Calculations on an In atom (with a share of the trapped electrons; neighbours O at 2.14, 2.18, 2.19 and 2.19 Å; nearest metal Ga at 2.64 Å; 2.55 Å from the defect) at an O vacancy holding one H (charge -1; as H on metal; the missing O was bonded to 1 In, 1 Ga and 2 Zn; nearest metals Zn at 1.7 Å, Ga at 2.0 Å, Zn at 2.3 Å, In at 2.5 Å and Zn at 3.2 Å) in underdense amorphous InGaZnO4 of density 4.75 g/cm³ with r²SCAN (remark: a learned potential made the glass; it may ionize in a larger cell; metals trap two of the electrons, and in HSE06 such forms are almost never as stable as charge +1) yield an additional s electron count in the atom's sphere compared with its defect-free value of 0.11.